Calculated properties

## ScGaN2 (P4/mmm)
LDA results
remark: doubtful: it includes the strain energy of another functional's geometry
energy relative to the ordered R-3m structure: 61.30 meV atom⁻¹